Ag9GaSe6 in P213; DFT-r2SCAN; convex hull distance ΔE_hull: 0.0 meV per atom; E_coh: 2.98 eV atom⁻¹; calculated density: 7.19 g/cm³
cubic Ca₆Ge₂NF in Fm3̄m, cubic; r2SCAN shifted to the HSE06 gap; α_direct at λ = 589 nm: 28 per μm; ideal solar cell efficiency η (thickness L = 0.5 μm, direct absorption): 23.2 %
hexagonal PtAg in P6̄m2, hexagonal; DFT-r2SCAN; avg. Bader charge (Pt): -0.23 e; avg. Bader charge (Ag): 0.23 e
monoclinic Y₄GePSe₂ in P2/m, monoclinic; DFT-r2SCAN; 4d orbital population per Y atom (occupied states): 2.0; 4s orbital population per Ge atom (occupied states): 1.3; occupied Ge 4s band centre relative to E_F: -8.43 eV; 4p orbital population per Ge atom (occupied states): 3.3; occupied Ge 4p band centre relative to E_F: -1.91 eV; 3p orbital population per P atom (occupied states): 4.0
monoclinic NH₄NaNi₃(P₂O₇)₂·2H₂O in C2/c, monoclinic; r2SCAN+U; antiferromagnetic-to-paramagnetic transition temperature: 1.8 K; T_MFA: 7.5 K; T_CW: 5.0 K; bandwidth of the spin-wave dispersion: 3.7 meV; spin-wave velocity along the fastest direction: 0.22 km s⁻¹
orthorhombic Li₃BaSr₂BiSb₂ in Amm2, orthorhombic; r2SCAN+rVV10; Li–Sb nearest-neighbor distance: 3.00 Å; Li–Bi nearest-neighbor distance: 3.01 Å; Sr–Sb nearest-neighbor distance: 3.36 Å; Ba–Sb nearest-neighbor distance: 3.46 Å
monoclinic Hg₃VSe₂F₆ in C2/m, monoclinic; r2SCAN+U+rVV10; conduction-band effective mass: 9.40 m₀
cubic HfTaW₄ in F4̄3m, cubic; DFT-r2SCAN; V/N: 17.7 A^3/atom
orthorhombic CaRhGa₂ in Cmcm, orthorhombic; DFT-r2SCAN; V_zz(Ga): 7.61 ×10²¹ V/m²; η of the EFG at Ga: 0.01; Ga quadrupolar coupling constant C_Q (absolute value): 31.5 MHz; highest-frequency Ga NQR line: 15.7 MHz
trigonal NaHgUBr₆ in P3̄1c, trigonal; r2SCAN+rVV10; V/N: 35.5 A^3/atom
hexagonal Sr₅Al₅Sn in P6̄m2, hexagonal; DFT-r2SCAN (remark: metallic, and in good metals electrons carry most of the heat); Pugh's ductility index (B/G): 1.59; longitudinal wave velocity: 4.43 km s⁻¹; speed of sound (transverse waves): 2.59 km s⁻¹; average sound speed v_avg: 2.88 km s⁻¹; Debye temperature: 279 K; minimum phonon thermal conductivity: 0.57 W/mK
Ca2Pt3InGe4 in P-4m2; DFT-r2SCAN; E_form: -0.71 eV atom⁻¹
Ca2CoRhO6 in P-1; r2SCAN+U; volume scaling exponent of the magnetic moment: 0.15; bulk modulus: 166 GPa
tetragonal La₂CoGaC in P4/mmm, tetragonal; DFT-r2SCAN; spectral width of the indefinite-permittivity range: 0.00 eV; ⟨ε_2^inter⟩ (800–2500 nm): 41
monoclinic Rb₃CePu₂O₉ in Cm, monoclinic; r2SCAN shifted to the HSE06 gap; RI (long-wavelength limit): 2.17; ion-clamped dielectric constant: 4.71; RI at 589 nm: 2.44; long-wavelength birefringence: 0.141; 589 nm birefringence: 0.426; photon energy hν at the 1 per micron onset of direct absorption: 2.27 eV
rhombohedral FeInO₃ in R3̄, rhombohedral; r2SCAN+U; energy offset ΔE to the next same-spin valence band: 0.00 eV
orthorhombic lithium carbide in Immm, orthorhombic; DFT-r2SCAN; conduction-band effective mass: 0.62 m₀
tetragonal RbBaPaSe₄ in I4mm, tetragonal; DFT-HSE06; calculated bandgap energy: 1.57 eV
triclinic MgGaAlTe₂Se₂ in P1, triclinic; r2SCAN+rVV10; avg. Bader charge (Mg): 1.62 e; avg. Bader charge (Ga): 0.90 e; avg. Bader charge (Al): 2.11 e; avg. Bader charge (Te): -1.06 e; avg. Bader charge (Se): -1.25 e
KPbVBr6 in P-31c; r2SCAN+U+rVV10; convex hull distance ΔE_hull: 45 meV per atom; calculated density: 4.26 g/cm³; ΔH_f (incl. SOC): -1.191 eV atom⁻¹
cubic Zr₂TiNb in Fm3̄m, cubic; DFT-r2SCAN; 4d orbital population per Zr atom (occupied states): 3.1; occupied Zr 4d band centre relative to E_F: -1.37 eV; 3d orbital population per Ti atom (occupied states): 2.8; occupied Ti 3d band centre relative to E_F: -1.00 eV; 4d orbital population per Nb atom (occupied states): 4.3; occupied Nb 4d band centre relative to E_F: -1.46 eV
trigonal LiPbCrCl₆ in P3̄1c, trigonal; r2SCAN+U; E_form: -1.52 eV atom⁻¹
tetragonal TiMoN₂ in P4/mmm, tetragonal; DFT-r2SCAN; electronic DOS at the Fermi energy: 0.47 per eV per atom
tetragonal La₂ScPt₄Al₃ in P4̄m2, tetragonal; DFT-r2SCAN; maximum ρλ over the transport axes: 42.4 ×10⁻¹⁶ Ω m²
rhombohedral Au₅Sn₄Sb in R3̄m, rhombohedral; DFT-r2SCAN; unscreened Drude ħω_p: 8.32 eV; minimum Drude plasma frequency over polarization directions: 7.96 eV; lowest volume plasmon energy E_p: 10.19 eV; quasi-static Q_LSPR (−ε_1/ε_2) at 633 nm: 1.5; solar absorptance at zero transmittance: 14 %; daylight transmittance of a 10 nm film: 17 %
β-cadmium indium selenide in I4̄, tetragonal; r2SCAN+rVV10; calculated bandgap energy: 1.40 eV; vs measured: band gap = 1.3 eV (β, indirect, absorption edge)
cubic Fr₂NaCmI₆ in Fm3̄m, cubic; r2SCAN+rVV10; V/N: 45.7 A^3/atom
tetragonal BaPdGe₃ in I4mm, tetragonal; DFT-r2SCAN; ε_2 at 3 eV excluding the intraband (Drude) term: 14; ε_2 at 5 eV excluding the intraband (Drude) term: 7.3
triclinic Ca₃W₃N₅ in P1̄, triclinic; DFT-r2SCAN; 24 component of the elastic stiffness tensor in Voigt notation: -4.4 GPa; 25 component of the elastic stiffness tensor in Voigt notation: -16.6 GPa; 26 component of the elastic stiffness tensor in Voigt notation: 14.8 GPa; 34 component of the elastic stiffness tensor in Voigt notation: -8.2 GPa; 35 component of the elastic stiffness tensor in Voigt notation: 7.7 GPa; 36 component of the elastic stiffness tensor in Voigt notation: -11.9 GPa
monoclinic PtTeSe₄ in C2/m, monoclinic; r2SCAN+rVV10; shear modulus: 16.3 GPa; Young's modulus: 42.4 GPa; lateral contraction ratio ν: 0.30; calculated density: 7.15 g/cm³; bulk modulus: 31.1 GPa; universal anisotropy index A^U: 2.1
Mo5Al22 in Fdd2; DFT-r2SCAN (remark: metallic, and in good metals electrons carry most of the heat); Pugh's ductility index (B/G): 1.36; longitudinal wave velocity: 7.79 km s⁻¹; speed of sound (transverse waves): 4.74 km s⁻¹; average sound speed v_avg: 5.24 km s⁻¹; Debye temperature: 630 K; minimum phonon thermal conductivity: 1.6 W/mK
tetragonal YZrP₂ in P4/mmm, tetragonal; DFT-r2SCAN; plasma energy ħω_p: 5.08 eV; RMS Fermi velocity: 7.88 ×10⁵ m/s; ρ·λ: 15.3 ×10⁻¹⁶ Ω m²; ħω_p,min: 4.92 eV; highest plasma frequency ω_p in any direction: 5.39 eV; product of resistivity and electron mean free path along the most favourable axis: 13.9 ×10⁻¹⁶ Ω m²